Calculated properties

## triclinic WO3 (P-1)
DFT (LDA) results
remark: doubtful: it includes the strain energy of another functional's geometry
enthalpy of formation: -2.6 eV/atom
expt.: formation enthalpy -843 kJ/mol, or -2.18 eV/atom (triclinic)